First-principles data

| compound | space group | system | theory | result |
|---|---|---|---|---|
| SrAgCuSi2 | No. 119 | - | HSE06 | density of states within about 0.4 eV of the Fermi energy 0.265 states/eV per atom |
| Nb2W8Mo | No. 12 | - | r2SCAN | density of states within about 0.4 eV of the Fermi energy 0.392 states/eV per atom |
| Hf6Zr2CN7 | No. 47 | - | HISS | density of states within about 0.4 eV of the Fermi energy 0.220 states/eV per atom |
| Ag2CuAl | P4mm | Sn substituting for Al, 1 in 8 | optPBE-vdW | density of states within about 0.4 eV of the Fermi energy 0.256 states/eV per atom |
| Ti2GaC MAX phase | P63/mmc | V substituting for Ti, 1 in 16 | PBEsol | density of states within about 0.4 eV of the Fermi energy 0.377 states/eV per atom |
| L12 MnPt3 | Pm-3m | Mg substituting for Pt, 1 in 24 | HSEsol | density of states within about 0.4 eV of the Fermi energy 0.458 states/eV per atom; spin polarization near the Fermi level 6.28 %; maximum local spin moment 4.296 μ_B |
| BaHf3N4 | No. 194 | C atom occupying a N lattice site (3-fold site), 1 in 24 | HSE06 | density of states within about 0.4 eV of the Fermi energy 0.220 states/eV per atom |
| Cu2Fe2Co2SnGe3 | Pmm2 | - | AM05 | density of states within about 0.4 eV of the Fermi energy 0.745 states/eV per atom; spin polarization near the Fermi level -7.59 %; maximum local spin moment 0.726 μ_B |
| Sc3SiSe2 | No. 71 | S atom occupying a Se lattice site, 25% S | PBEsol | density of states within about 0.4 eV of the Fermi energy 0.342 states/eV per atom |
| Pd2CuAl4 | No. 123 | - | PBEsol | density of states within about 0.4 eV of the Fermi energy 0.301 states/eV per atom |
| Ta4IrCo | No. 124 | neutral antisite Co on the Ir sublattice, 24-atom cell | PBEsol | density of states within about 0.4 eV of the Fermi energy 0.898 states/eV per atom |
| Pt4NiAl4Co | No. 38 | - | r2SCAN | density of states within about 0.4 eV of the Fermi energy 0.341 states/eV per atom; spin polarization near the Fermi level -7.75 %; modulus of rigidity (Hill average) 79.25 GPa; aggregate Young's modulus Y (VRH) 209.7 GPa; maximum local spin moment 1.829 μ_B; ν_VRH 0.323 |
| Pd2Bi | No. 36 | - | r2SCAN+SOC | density of states within about 0.4 eV of the Fermi energy 0.353 states/eV per atom |
| W3Ti5Si8 | No. 25 | neutral Si vacancy (site 2 of 4), 32-atom cell | PBEsol | density of states within about 0.4 eV of the Fermi energy 0.634 states/eV per atom |
| Ti4Co7Ge6 | No. 229 | W atom occupying a Ti lattice site, 1 in 8 | N12 | density of states within about 0.4 eV of the Fermi energy 0.942 states/eV per atom; spin polarization near the Fermi level 2.11 %; total spin moment m_s of the cell 1.835 μ_B; maximum local spin moment 0.288 μ_B |
| Nb5MoSn2 | No. 115 | vanadium atom occupying a Nb lattice site (site 1 of 2), 20% V | LDA | density of states within about 0.4 eV of the Fermi energy 1.026 states/eV per atom |